With DFT (PBEsol), we obtain for the (11-20) surface of GaVC2 in R3m, rhombohedral (8.2 Å thick) an IP of 4.48 eV.

In experiments on AlAs (F-43m), the ionisation energy is 6 eV. With DFT (PBE), we obtain for the (110) surface of AlAs (8.1 Å thick) an IP of 5.36 eV.

Measurements on the (110) surface of InSb (F-43m) find an ionisation energy of 4.77 eV (single crystal, (110) face, photoelectric threshold). Calculations on the (110) surface of zinc-blende InSb in F-43m (14.1 Å film) with PBE+D3 yield an IP of 4.52 eV.

With hybrid DFT (HSE06), we obtain for the (11-20) surface of B2NP in R3m, rhombohedral (8.7 Å thick) an IP of 5.25 eV.

With revPBE+D3(BJ), we obtain for a two-dimensional (2D) nanosheet of ordered GaTe0.5Se0.5 in P3m1, trigonal (2-layer stack) an IP of 4.69 eV.

Calculations on a two-dimensional (2D) nanosheet of AsI3 in P-31m, trigonal (3-layer stack) with DFT (LDA) yield an IP of 6.24 eV.

Experiment gives BiSeI (Pnma) an ionisation energy of 6.3 eV (approximate, BiOI contamination on sample surface). With DFT (LDA), we obtain for the (010) surface of BiSeI in Pnma, orthorhombic (8.5 Å thick) an IP of 6.07 eV.

With HSE06@PBE, we obtain for the (100) surface of t-HfO2 (7.1 Å thick) an IP of 6.98 eV.

Calculations on the (100) surface of BAlN2 in Pmn2_1, orthorhombic (4.2 Å thick) with PBE0@PBE yield an IP of 6.49 eV.

With hybrid DFT (HSE06), we obtain for the (110) surface of zinc-blende AlP in F-43m, cubic (15.6 Å thick) an IP of 6.25 eV.

With DFT (PBEsol), we obtain for the (11-20) surface of MgBi2TiO6 in R-3 (8.5 Å film) an IP of 5.59 eV.

With DFT (PBE), we obtain for the (010) surface of monoclinic ZrO2 (10.5 Å thick) an IP of 3.65 eV.

Calculations on a two-dimensional (2D) nanosheet of ordered W0.5Mo0.5O3 in Pmc2_1, orthorhombic (thickness 1 layer) with rev-vdW-DF2 (remark: doubtful) yield an IP of 9.00 eV.

Calculations on the (010) surface of BaCa2F6 in Immm, orthorhombic (11.7 Å thick) with DFT (PBE) yield an IP of 7.08 eV.

Calculations on a (001) film of PbS (about 12 Å thick) with rev-vdW-DF2 yield an IP of 4.33 eV.

With r2SCAN+rVV10, we obtain for a two-dimensional (2D) nanosheet of Ge3Bi3Sb2AsSe12 (remark: doubtful) an IP of 4.93 eV.

Calculations on the (001) surface of Al2SiO5 in Cmcm, orthorhombic (4.5 Å thick) with DFT (PBEsol) yield an IP of 5.27 eV.

With DFT (r2SCAN), we obtain for the (11-20) surface of MgZnSSe in P3m1, trigonal (8.1 Å thick) an IP of 6.40 eV.

With DFT (LDA), we obtain for the (100) surface of Al5NP4 in Imm2, orthorhombic (7.5 Å thick) an IP of 5.82 eV.

Calculations on the (100) surface of ordered In0.4Al0.6As in Imm2, orthorhombic (6.2 Å thick) with DFT (PBEsol) yield an IP of 5.23 eV.

Calculations on the (11-20) surface of InGa2As3 in P3m1 (4.2 Å film) with vdW-DF-cx yield an IP of 5.21 eV.

With DFT (PBE), we obtain for the (10-10) surface of alpha-NaS in P-62m, hexagonal (11.1 Å thick) an IP of 3.78 eV.

Calculations on a two-dimensional (2D) nanosheet of ordered SnS0.5Se0.5 in Amm2, orthorhombic (thickness 1 layer) with HSE06@PBE (remark: doubtful) yield an IP of 4.54 eV.

When SnS2 (P-3m1) is measured, the ionisation energy is 6.54 eV. With r2SCAN+rVV10, we obtain for a two-dimensional (2D) nanosheet of 4H-SnS2 (2-layer stack) an IP of 7.03 eV.

Calculations on the (001) surface of ordered Zr0.5Ti0.5O2 in P2_1, monoclinic (15.2 Å thick) with vdW-DF-cx yield an IP of 4.18 eV.

Calculations on the (10-10) surface of MgLiP in P-62m, hexagonal (11.3 Å thick) with DFT (PBEsol) yield an IP of 3.83 eV.

Calculations on the (101) surface of rutile MgF2 (7.7 Å thick) with DFT (r2SCAN) yield an IP of 8.77 eV.

With SCAN, we obtain for Te substituting for S in a sheet of B6C3SeS2 (1 in 6) (remark: doubtful) an IP of 4.50 eV.

With DFT (PBE), we obtain for the (110) surface of Mg2CdZnO4 in P4mm (8.8 Å film) an IP of 4.65 eV.

Calculations on the (11-20) surface of GaAl2P3 in P3m1, trigonal (5.8 Å thick) with optB88-vdW yield an IP of 5.69 eV.

Calculations on the (001) surface of Na2S in Pnma (4.2 Å film) with HSE06@PBE yield an IP of 3.79 eV.

Calculations on the (100) surface of ordered Ga0.5Al0.5N in Pmn2_1, orthorhombic (6.3 Å thick) with HSE06@PBE yield an IP of 6.77 eV.